1. CaIrO3 (calcium iridate) in Cmcm, No. 63, (110) slab, slab thickness = 6.0 Å: BLYP (remark: doubtful) net moment 0.00 μB/atom
2. ZrTiSn in P-62m, No. 189, (10-10) slab, slab thickness = 12.9 Å: GGA-PBEsol density of states within about 0.2 eV of the Fermi level 1.074 states/eV per atom
3. Na2CdTiO4 in I-4, No. 82: GGA-PBEsol lowest optical phonon at the zone centre (negative if imaginary) 122.7 cm⁻¹
4. Pd6Cu2Ge in C2/m, No. 12, (001) slab, slab thickness = 15.4 Å: r²SCAN mean distance to the nearest neighbour 2.505 Å, distance between the film's outermost nuclei 14.58 Å, shortest distance between two atoms 2.409 Å
5. double perovskite strontium aluminum niobate, platinum dopant on a niobium site, sublattice concentration 1/4: r²SCAN net spin moment of the cell 0.999 μB, largest spin moment on one atom 0.355 μB
6. TiPtCuAl in F-43m, No. 216, neutral aluminum-on-platinum antisite defect, cell size N_atoms = 32: HSE density of states within about 0.4 eV of the Fermi level 0.254 states/eV per atom
7. Rh4Cu5 in I4/mmm, Al substituting for Cu (next to 4 Cu and 8 Rh), 1 in 15: r²SCAN substitution energy -1.83 eV
8. ordered Sn0.5Ge0.5 in P-4m2, No. 115, arsenic dopant on a germanium site (next to 2 Ge and 2 Sn), sublattice concentration 1/16: r2SCAN+rVV10+SOC (remark: doubtful: it includes the strain energy of another functional's geometry) substitution energy 0.16 eV
9. RbAgO2 in C2/c, No. 15: GGA-PBEsol volume 21.6 Å³/atom
10. Rh2Pt in Pnma, No. 62, (100) slab, slab thickness = 8.1 Å: HSE12s work function 4.43 eV
11. Ga2AlP2As in Fmmm: r2SCAN-L density of states within about 0.4 eV of the Fermi level 0.440 states/eV per atom
12. Ge4SiC in I-4m2, No. 119, antimony dopant on a germanium site (next to 2 C and 2 Ge), sublattice concentration 1/20: DFT-LDA density of states within about 0.4 eV of the Fermi level 0.138 states/eV per atom
13. La2SnGe2 in P4/mbm, No. 127: PET-MAD-S 1.6 (machine-learned potential) energy of formation -0.88 eV/atom
14. Y2Co4GaGe3 in C222, No. 21, aluminum dopant on a germanium site (4-fold site), sublattice concentration 1/9: GAM density of states within about 0.4 eV of the Fermi level 0.813 states/eV per atom
15. Mg2Pb5Se7 in P-1, Na substituting for Mg, 1 in 4: vdW-DF-cx (remark: doubtful: it includes the strain energy of another functional's geometry) substitution energy 0.72 eV
16. Ti6Ga2As in P-62m, No. 189: GGA-PBEsol volume 15.9 Å³/atom
17. YInAl2 in P4/mmm, No. 123: HSE density of states within about 0.4 eV of the Fermi level 0.316 states/eV per atom
18. SrCaTi2F12 in R-3m, No. 166: PET-MAD-S 1.6 (machine-learned potential) (remark: doubtful: the cell and its end members may not have kept one structure) energy of mixing from SrTiF6 and CaTiF6 in the R-3m structure -2.499 meV/atom
19. spinel Sn3N4 in Fd-3m: HSE mean electron mass 0.14 m_e
20. CoPt4Ni in P4/mmm, No. 123: EAM (force field) volume 13.5 Å³/atom
21. Ca2MgAu in P4/mmm, No. 123, (110) slab, slab thickness = 7.6 Å: SG4 work function 2.75 eV
22. IrGa2O6, film, in (010) orientation,, approximately 10 Å thick, indexed in the unit cell of the ordered structure: DFT-LDA work function 7.06 eV
23. HfNbMn2 in Fm-3m, No. 225, neutral niobium vacancy, cell size N_atoms = 32: GGA-PBEsol mean outward shift of the defect site's first shell of neighbours 0.087 Å, largest shift of a host atom 0.103 Å
24. Hf2SnS5Se, 2D sheet: GGA-PBEsol electron affinity 5.49 eV
25. WMoRuIr in Pmmm, No. 47: HSE density of states within about 0.4 eV of the Fermi level 0.614 states/eV per atom
26. CsRbSn2Bi2 in Cm, No. 8: GGA-PBEsol energy of mixing from CsSnBi and RbSnBi in the P63mc structure 0.617 meV/atom
27. BaPdCl4 in Pbcn, (010) surface, 6.2 Å film: r2SCAN+D3(BJ) calculated smallest direct gap 1.681 eV
28. Cd5ZnS3Se3 in R3, No. 146, neutral selenium vacancy (site 1 of 3), cell size N_atoms = 24: r²SCAN mean outward shift of the defect site's first shell of neighbours -0.479 Å, largest shift of a host atom 0.549 Å
29. Y5Pt2Ag in Fmmm, No. 69, iridium dopant on a platinum site, sublattice concentration 1/8: GGA-PBEsol lattice constant a 10.93 Å, lattice constant b 10.91 Å, lattice constant c 13.09 Å, mean distance from the doped site to its 9 nearest neighbours 2.912 Å, change in volume per atom -0.170 %
30. NiGe4 in P4/nbm: SevenNet-0 (machine-learned potential) volume 17.5 Å³/atom
31. LaPdCuSn2 in P21/m, No. 11, (010) slab, slab thickness = 13.4 Å: AM05 density of states within about 0.2 eV of the Fermi level 0.578 states/eV per atom
32. orthorhombic lanthanum tantalate, cobalt dopant on a tantalum site, sublattice concentration 1/4: PBEsol+SOC net spin moment of the cell 1.996 μB, largest spin moment on one atom 1.195 μB, largest orbital moment on one atom, in size 0.042 μB